Computed values

Within r2SCAN+rVV10, NaSeO2 (P2/c) is found to have an electron mass (at 3° from [101]) of 0.36 m_e, an electron mass (along [10−1]) of 8.0 m_e and an electron mass (along b) of 14 m_e. Within r²SCAN, Ga9Pt2Dy3 (Immm) is found to have a unscreened plasma energy of free electrons of 4.07 eV, a least unscreened plasma energy over polarisations of 2.80 eV, a lowest plasmon of 14.85 eV, a sunlight absorbed by an opaque piece of 42 %, a daylight through a 10 nm film of 18 % and a width of hyperbolic range of 0.00 eV. KLiInAs2 (C2/m) was studied in r2SCAN+rVV10, where its nearest neighbours (As–As) equals 2.50 Å, its nearest neighbours (Li–As) equals 2.57 Å, its nearest neighbours (In–As) equals 2.62 Å and its nearest neighbours (K–As) equals 3.27 Å. Within r²SCAN, Al6Ga3Co2Ba (P6/mmm) is found to have a states at the Fermi level per eV per atom of its element (Ba 5d) of 0.16, a states at the Fermi level per eV per atom of its element (Co 3d) of 0.21, a states at the Fermi level per eV per atom of its element (Ga 4s) of 0.033, a states at the Fermi level per eV per atom of its element (Ga 4p) of 0.067 and a states at the Fermi level per eV per atom of its element (Al 3p) of 0.11. Within r2SCAN+rVV10, Cr2N9H24I3 (P63/mmc) is found to have an energy above hull of 0.0 meV/atom, a cohesive energy of 3.46 eV/atom, a density of 2.44 g/cm³ and a formation energy with spin-orbit coupling of -0.537 eV/atom. MoMn2Sr3O9 (P-3m1) was studied in r²SCAN, where its mean spins with what they induce (Mn) equals 3.97 μB. SrGeTe3 (P21/c) was studied in HSE06, where its theoretical band gap equals 0.9 eV. defect chalcopyrite In2HgTe4 was studied in r2SCAN+rVV10, where its electron mass (in the ab plane) equals 0.099 m_e and its electron mass (along c) equals 0.16 m_e. C8H8Cl2CoN4S2 (C2/c) was studied in r2SCAN+rVV10 shifted to the HSE06 gap, where its refractive index at long wavelengths equals 1.87, its electronic permittivity equals 3.49, its refractive index at 589 nm equals 1.93, its birefringence at long wavelengths equals 0.287, its birefringence at 589 nm equals 0.331 and its Abbe number equals 17. Zn11Gd3 (Immm) was studied in r²SCAN (remark: metallic, and in good metals electrons carry most of the heat), where its bulk over shear modulus equals 2.06, its longitudinal sound speed equals 4.11 km/s, its transverse sound speed equals 2.23 km/s, its mean sound speed equals 2.49 km/s, its Debye temperature equals 285 K and its minimum lattice thermal conductivity equals 0.70 W/(m K). Cs2TcBr6 (Fm-3m) was studied in r2SCAN+rVV10, where its mean field temperature equals 16 K, its Curie Weiss temperature equals -47 K, its magnon bandwidth equals 5.4 meV and its fastest magnon speed equals 4.3 km/s. Within r²SCAN, Al2ZnPtY (I4mm) is found to have an interband ε2 (0.5 eV) of 48, an interband ε2 (0.75 eV) of 57, an interband ε2 (1 eV) of 35, an interband ε2 (1.25 eV) of 29, an interband ε2 (1.5 eV) of 19 and an interband ε2 (2 eV) of 13. ZrNa8P4 (Fd-3m) was studied in r²SCAN, where its volume equals 24 Å³/atom. Within r²SCAN, Pd5Ag (Cmmm) is found to have a states at the Fermi level of 1.20 per eV per atom. CdCu2GeTe2Se2 (C2) was studied in r2SCAN+SOC, where its r2SCAN gap with the coupling equals 0.12 eV. Zn2Mg6Ca (P4/mmm) was studied in r²SCAN, where its states at the Fermi level per eV per atom of its element (Ca 3d) equals 0.60 and its states at the Fermi level per eV per atom of its element (Zn 3d) equals 0.005.